Computed values

When interstitial O in trigonal Te (P3121) is calculated with r²SCAN+rVV10, the nearest-neighbour distance d_NN of O (neighbour: Te), charge 0 is 1.98 angstrom.